Calculated properties

pristine Ir(111) slab, gain peak (mostly the antisymmetric deformation of CH3 bonded to Si) in the infrared difference spectrum (after less before, reacting groups only, field normal to the surface, 20 cm-1 line width) of the step SiHMe3 → SiMe3* + H*, slab model with a cell area of 1.0 nm² by r2SCAN+rVV10 (remark: such values missed their lab check in r2SCAN+rVV10; the product may have lower forms) → harmonic vibrational wavenumber ν̃ 1431 cm-1
amorphous In-Ga-Zn-O (In:Ga:Zn = 3:1:2), O atom (bonded to 2 In, 1 Ga and 1 Zn; 2.30 Å from the defect) at interstitial H (charge -1; as a hydroxyl; nearest metals Ga at 2.3 Å, In at 2.6 Å, In at 2.8 Å, In at 2.8 Å and Ga at 3.0 Å) by DFT-r2SCAN (remark: not checked against measurements; a learned potential made the glass; it may ionize in a larger cell; metals trap two of the electrons, and in HSE06 such forms are almost never as stable as charge +1; without the cell's charged background, about 0.2 eV higher per unit of positive charge; with the core hole its sign may differ) → initial-state contribution to the O 1s binding energy shift from the average over O atoms in the defect-free film 0.51 eV, ΔE<sub>B</sub>(O 1s, initial state) with respect to the same site in the defect-free cell -0.16 eV
C diffusion along the coincidence interface of Ru(0001) with Ta-terminated WC-type TaN(0001), 16:13 surface unit cells, twist angle 13.9°, in-plane strain in TaN of 2.2% and 2.2% by RPBE (remark: the same calculation in r2SCAN missed its lab check; an idealized interface; metastable, as the host can rebuild around the defect) → segregation energy, E<sub>seg</sub>, with respect to the most stable bulk site in Ru (negative for attraction) -2.11 eV
amorphous In-Ga-Zn-O (In:Ga:Zn = 3:1:1), O atom (bonded to 3 In and 1 Ga; 2.88 Å from the defect) at an O vacancy (charge 0; the missing O was bonded to 3 In; nearest metals In at 1.7 Å, In at 1.9 Å, In at 2.0 Å, In at 3.6 Å and Zn at 3.7 Å) by LAK on r2SCAN geometries (remark: such values missed their lab check; a learned potential made the glass) → ¹⁷O C_Q 3.36 MHz
a-TiO<sub>2</sub>, reaction Ti-O + CH3OH → Ti-OCH3 + H-O of one molecule with one Ti-O bond, single site chosen for a low-energy product: bond length 1.93 Å, Ti under attack with 5 O neighbors, departing O with 2 Ti neighbors and a bond angle of 155° by r2SCAN+rVV10 (remark: barely checked against measurements; a learned potential made the glass; other bonds change too; probably about 0.2 eV too low, to judge by coupled cluster on molecules; the search is unsure in glasses with a metal; the attacked bond doesn't fully break; includes a lasting rearrangement of the glass) → transition-state energy relative to the gas-phase molecule and pristine glass 1.00 eV
Ni3Si (Pm-3m), randomly placed Ni atoms on Si sites, 5.8 per 100 lattice sites, or 23% of the Si sites, begun with parallel moments by r2SCAN on PBEsol geometries (remark: this functional tends to overestimate metals' moments) → average local moment magnitude 0.26 μ_B, maximum absolute atomic magnetic moment 0.91 μ_B
Ta adatom at a close-packed Rh(100) step by transition-state theory on PBEsol (remark: the same calculation in r2SCAN+rVV10 missed its lab check on barriers; the prefactor is assumed, and may be tenfold off) → per-path rate constant for interlayer exchange down the step at 25 °C 0.069 s⁻¹, per-path rate constant for interlayer exchange down the step at 100 °C 35 s⁻¹, per-path rate constant for interlayer exchange down the step at 250 °C 43000 s⁻¹, per-path rate constant for interlayer exchange down the step at 400 °C 2.2e+06 s⁻¹
α-Al<sub>2</sub>O<sub>3</sub>(0001), initially bare, with O replaced by 2 F at 0.7 per nm², recoil ejection of AlF from the surface, single trajectory, 15.34 eV kick to the whole AlF group along the outward normal (2 Al-O and 1 Al-F surface bonds, Al 1.63 Å below the topmost atom), 1.37 nm² surface cell at 0 K by r2SCAN molecular dynamics → ΔE<sub>pot</sub>(t = 6.76 fs) 1.99 eV, ΔE<sub>pot</sub>(t = 13.87 fs) 5.37 eV, ΔE<sub>pot</sub>(t = 23.78 fs) 9.26 eV, ΔE<sub>pot</sub>(t = 35.99 fs) 11.20 eV, ΔE<sub>pot</sub>(t = 52.59 fs) 12.32 eV, ΔE<sub>pot</sub>(t = 74.12 fs) 12.54 eV
alpha-quartz silicon(IV) oxide, Sn–P complex (Sn<sub>Si</sub>–P<sub>Si</sub>), total spin moment of 0 μB in the +1 charge state and 1 μB in the 0 charge state by DD-r2SCAN (remark: such values missed their lab check) → vertical transition energy for radiative electron capture, initial charge state +1 1.89 eV, optical ionization energy (vertical) for electron detrapping from charge 0 6.28 eV, vertical photoluminescence energy for hole capture at charge 0 4.30 eV, vertical valence-band-to-defect transition energy, initial charge +1 8.69 eV
amorphous In-Zn oxide (In:Zn = 1:2), In atom (bonded to 6 O; 2.58 Å from the defect) at interstitial H (charge +1; as a hydroxyl; nearest metals Zn at 2.2 Å, Zn at 2.5 Å, In at 2.6 Å, In at 2.6 Å and In at 2.8 Å) by DFT-r2SCAN (remark: such values missed their lab check, which had only other elements; a learned potential made the glass) → ¹¹⁵In quadrupolar coupling constant C_Q -65 MHz, electric-field-gradient (EFG) asymmetry η 0.80
Ga-Zn-O in the amorphous phase (Ga:Zn at. ratio 1:1), O atom (bonded to 1 Ga and 3 Zn; 3.06 Å from the defect) at an O vacancy (charge +2; the missing O was bonded to 4 Zn; nearest metals Zn at 1.8 Å, Zn at 2.1 Å, Zn at 2.4 Å, Zn at 2.5 Å and Ga at 3.0 Å) by LAK on r2SCAN geometries (remark: such values missed their lab check; a learned potential made the glass) → ¹⁷O C_Q -3.66 MHz
β-Si3N4(10-10) with 4.5 NH2 and 4.5 NH per nm², etch step (*N)2Si(OH)2 + H2O(g) + H2O(g) → (*N)Si(OH)3 + *NH + H2O(g) (H2O breaking the Si-N back bond, with a second H2O as the proton's relay; once the site has reacted with 1 H2O), 1.32 nm² cell by transition-state theory on rev-vdW-DF2//r2SCAN+rVV10 (remark: r2SCAN+rVV10 missed its lab check on barriers) → log10 of the forward rate constant (s⁻¹) at 25 °C, starting from the adsorbed reactant -28.0, log10 of the forward rate constant (s⁻¹) at 250 °C, starting from the adsorbed reactant -11.3, log10 of the forward rate constant (s⁻¹) at 600 °C, starting from the adsorbed reactant -2.4
Ga vacancy near the Si<sub>3</sub>N<sub>4</sub> interface on both polar faces of Al<sub>0.25</sub>Ga<sub>0.75</sub>N, site 5.8 Å inside Al<sub>0.25</sub>Ga<sub>0.75</sub>N from interface 1, where the metal face (0001) of Al<sub>0.25</sub>Ga<sub>0.75</sub>N meets Si<sub>3</sub>N<sub>4</sub>, with 4 N nearest neighbours by DFT-HSE06 (remark: one site in one model; a metastable level; the defect moves or rebonds away from this site; this method missed its lab check; includes rebonding) → vertical transition level relative to the valence band maximum of Al<sub>0.25</sub>Ga<sub>0.75</sub>N, q = +3 → +2 2.18 eV, ionic relaxation energy in charge state +2 after a vertical transition from charge state +3 1.06 eV, vertical transition level relative to the valence band maximum of Al<sub>0.25</sub>Ga<sub>0.75</sub>N, q = +2 → +3 0.28 eV, ionic relaxation energy in charge state +3 after a vertical transition from charge state +2 0.83 eV, configuration coordinate displacement ΔQ for the +3/+2 transition 11.3 amu^½ Å
clean TiN(100), surface N atom (bonded to 5 Ti, and to Ti of the adsorbate; level with the adsorbate-free surface's top heavy atom) beside the adsorbed product of the step Ti(OiPr)4 → Ti(OiPr)3* + OiPr*, adsorption density 0.86 nm⁻² by PBEsol ΔSCF on r2SCAN+rVV10 geometries (remark: its lab check passed, but had no case like this; not fully relaxed in its magnetic state; the product may have lower forms; the hole is probably overscreened in this small cell) → binding energy of the N 1s photoemission line (zero at the Fermi level, calibrated using one measured line) 397.72 eV, ΔBE(N 1s) vs. the substrate peak 0.28 eV
Cr adatom on Ag(111) by r2SCAN+rVV10 (remark: this method missed its lab check on metal adatoms) → energy change on adsorbing an isolated atom on the surface (negative if bound) -1.930 eV
ZnF2(110), reaction Zn(PEt3)* + 2 F* → Zn vacancy + ZnF2(PEt3)(g) at a top Zn atom (originally bonded to 5 F), 1.65 nm² cell by HSE06-D3(BJ)//r2SCAN+rVV10 (remark: not checked against measurements) → desorption energy of the volatile etch product 4.45 eV
V at the coincidence interface of Cu(111) with Ta-terminated WC-type TaN(0001), one solute atom per 0.66 nm², matched at 4:3 surface cells, rotated by 30°, TaN strained by -0.6% and -0.6% by DFT-r2SCAN (remark: not checked against measurements; an idealized interface, with no sites tried inside the TaN; the host has moments that may be an artifact; the conductor would break within itself first) → solute segregation energy to the free TaN fracture surface relative to a substitutional site in bulk Cu (negative if bound) -0.62 eV
SiH<sub>3</sub>CH<sub>3</sub>* → SiH<sub>2</sub>CH<sub>3</sub>* + H*, Co/Si-terminated CoSi(100), 2.6 acac nm⁻² precoverage, 1.56 nm² cell, acac: acetylacetonate by r2SCAN+rVV10//rev-vdW-DF2 (remark: not checked against measurements; the slab's lower magnetic state isn't used) → reaction energy with each species adsorbed separately -0.07 eV
gallium(III) antimonide (GaSb), Ga antisite on the Sb site (Ga<sub>Sb</sub>), total spin moment of 1 μB in the -1 charge state and 0 μB in the -2 charge state by HISS (remark: such values missed their lab check) → vertical transition energy for radiative electron capture, initial charge state -1 0.61 eV, vertical valence-band-to-defect transition energy, initial charge -1 0.47 eV
diffusion of the pair of substitutional P and a vacancy on Si sites along the (103)[010] symmetric tilt grain boundary in C11b WSi2 by DFT-r2SCAN (remark: not checked against measurements) → migration barrier along [010] 1.68 eV, migration barrier along [-301] 2.16 eV, lowest-direction migration energy relative to bulk 0.71 eV, migration barrier in the easiest direction minus the bulk's, plus the segregation energy -0.54 eV
In-Ga-O in the amorphous phase (In:Ga at. ratio 2:1), Ga atom (neighbours O at 1.81, 1.86, 1.92 and 1.97 Å; nearest metal Ga at 2.85 Å; 3.72 Å from the defect) at an O vacancy (charge +2; the missing O was bonded to 2 In and 1 Ga; nearest metals Ga at 2.0 Å, In at 2.3 Å, In at 2.5 Å, Ga at 2.7 Å and In at 3.0 Å) by HSE06 ΔSCF on r2SCAN geometries (remark: not checked against measurements; a learned potential made the glass; without the cell's charged background, about 0.2 eV higher per unit of positive charge) → gallium 2p core-level binding energy minus its mean value in the film without defects 0.42 eV
monoclinic hafnium(IV) oxide (P2<sub>1</sub>/c, no. 14), W–Al complex (W<sub>Hf</sub>–Al<sub>Hf</sub>), lowest-energy structure taken separately for each charge by DFT-HSE06 (remark: not checked against measurements) → relaxation volume of the defect with charge 0 -9.7 Å^3
hydroxylated wz-ZnO(10-10) surface bearing 3.0 terminal and 3.0 bridging OH plus 3.0 H<sub>2</sub>O per nm², reaction O-H* + Ti(OiPr)4 → O-Ti(OiPr)3* + iPrOH (first ligand exchange), 1.34 nm² simulation cell by HSE06-D3(BJ)//r2SCAN+rVV10 (remark: r2SCAN+rVV10 missed its lab check on barriers; crowded by its periodic images) → activation energy from the adsorbed state 0.28 eV, E<sub>TS</sub> − E(separated reactants) -1.23 eV
Gd- and F-doped o-Hf<sub>0.5</sub>Zr<sub>0.5</sub>O<sub>2</sub> (Pca2₁), Gd on 12.5% of cation sites and F on 6.25% of anion sites, no applied stress, one quasirandom Hf<sub>14</sub>Zr<sub>14</sub>Gd<sub>4</sub>O<sub>60</sub>F<sub>4</sub> supercell, single-domain homogeneous reversal by way of the T phase (P4_2/nmc) by r2SCAN+rVV10 (remark: the tetragonal structure is distorted; 4f levels left out) → transition-state volume per cation 34.63 Å^3, calculated electronic band gap (at the transition state) 4.6 eV